Calculated properties

formula, case, theory, remark, electric quadrupole coupling constant C_Q of the ²H nucleus [MHz], asymmetry parameter η of the electric field gradient tensor
InGaZnO4 in the amorphous phase, "H atom (neighbours Zn at 1.71 Å (which has 4 O), In at 1.86 Å (5 O); nearest O at 2.43 and 2.66 Å) at interstitial H (charge -1; as H on metal; nearest metals Zn at 1.7 Å, In at 1.9 Å, Zn at 2.6 Å, Zn at 3.4 Å and Ga at 3.4 Å)", DFT (r2SCAN), "such values missed their lab check, which had only other elements; a learned potential made the glass; usually not the lowest form at this charge", 0.079, 0.06